## Pt/Ru(0001) under −2% strain at 25 °C and 1 Pa
PBE results
remark: counted from water less hydrogen
energy of adsorbed O: 1.96 eV

## Pt/Rh(111) under −1% strain at 150 °C and 10000 Pa
PBE results
remark: counted from water less hydrogen
energy of adsorbed O: 1.98 eV